{"formula": "AuCuZn₂", "sg": "Pmmn", "case": "(100) facet, 11.0 Å film", "xc": "HSE06", "theoretical E_gap [eV]": 0.00}
{"formula": "FeCo₂Ni₂", "sg": "R3m", "case": "(112̄0) facet, 7.4 Å film", "xc": "PBEsol", "theoretical E_gap [eV]": 0.00}
{"formula": "CdSn₅Te₂S₄", "sg": "C2/m", "xc": "PBEsol", "theoretical E_gap [eV]": 0.00}
{"formula": "BaAl₂Si₂", "sg": "I4/mmm", "case": "(101) facet, 16.0 Å film", "xc": "r2SCAN", "theoretical E_gap [eV]": 0.00}
{"formula": "Au₆CuAl₂", "sg": "Fmmm", "case": "(001) facet, 12.4 Å film", "xc": "HSEsol", "theoretical E_gap [eV]": 0.00}
{"formula": "Ca₂Mn₂P₂N", "sg": "C2/m", "case": "(010) facet, 7.4 Å film", "xc": "r2SCAN", "remark": "doubtful", "theoretical E_gap [eV]": 0.00}
{"formula": "Cu3GeO4", "sg": "Pmn21", "xc": "r2SCAN", "theoretical E_gap [eV]": 0.00}
{"formula": "BaScAs", "sg": "P4/nmm", "xc": "r2SCAN", "theoretical E_gap [eV]": 0.00}
{"formula": "Sr₃AsSb", "sg": "Pmmn", "case": "(100) facet, 4.7 Å film", "xc": "mBEEF", "theoretical E_gap [eV]": 0.43}
{"formula": "MgZnS2", "sg": "Pnma", "case": "(010) surface, 9.1 Å film", "xc": "HISS", "theoretical E_gap [eV]": 3.89}
{"formula": "CaNi2Ga", "sg": "P63/mmc", "case": "(10-10) surface, 10.6 Å film", "xc": "HISS", "theoretical E_gap [eV]": 0.00}
{"formula": "CeCuAl", "sg": "P6̄2m", "xc": "HSE06", "theoretical E_gap [eV]": 0.00}
{"formula": "TaCo2Al5", "sg": "I4/mmm", "case": "(100) surface, 3.9 Å film", "xc": "HSE06", "theoretical E_gap [eV]": 0.00}
{"formula": "Zr₂CuZn₆", "case": "slab model of the (0001) surface, about 11 Å thick (on the ordered crystal's own axes), with Hg for the outermost Zn", "xc": "HSE06", "theoretical E_gap [eV]": 0.00}
{"formula": "MgPd2", "sg": "Pnma", "xc": "HSE06", "theoretical E_gap [eV]": 0.00}
{"formula": "Cd₄FeOSe₄", "sg": "I4̄", "case": "(100) facet, 13.6 Å film", "xc": "r2SCAN+rVV10", "theoretical E_gap [eV]": 0.00}